| Formula | Symmetry | System | Theory | Remark | Result |
|---|---|---|---|---|---|
| cubic diamond (carbon) | - | substitutional W (WC), defect charge -1, total spin 1/2, point symmetry close to D2d | PBEsol on HSE06 geometries | - | integrated spin density summed over all C sites 0.39 electrons; integrated spin density summed over all W sites 0.61 electrons |
| β-gallium oxide | C2/m | O vacancy neighboring a C-on-O substitution (VO–CO), -1 charge state, S = 1/2, on a 3-fold coordinated O site (mean O–Ga distance 1.91 Å) and a 4-fold one (mean O–Ga distance 2.01 Å), near-Cs symmetry | DFT-HSE06 | this charge is never the stable one | integrated spin density summed over all C sites 0.05 electrons; integrated spin density summed over all Ga sites 0.63 electrons; integrated spin density summed over all O sites 0.32 electrons |
| 4H-silicon carbide | - | interstitial O atom neighboring a P-on-C substitution (Oᵢ–P_C), polytype: 4H, site: C (k), charge: 0, electron spin: 1/2, defect point group: ~C1 | PBEsol on HSE06 geometries | this charge is never the stable one; probably depends on the cell's size; sensitive to the k-mesh | integrated spin density summed over all C sites 0.30 electrons; integrated spin density summed over all O sites 0.02 electrons; integrated spin density summed over all P sites 0.06 electrons; integrated spin density summed over all Si sites 0.63 electrons |